DFT (r2SCAN) run on ilmenite-type CdTiO3 finished: percent change of axes for 1 percent of volume (a) = 0.25, percent change of axes for 1 percent of volume (c) = 0.51
r2SCAN+rVV10 run on CsPrZnTe3 (No. 63) finished: nearest neighbours (Zn–Te) = 2.65 Å, nearest neighbours (Pr–Te) = 3.15 Å, nearest neighbours (Cs–Te) = 3.80 Å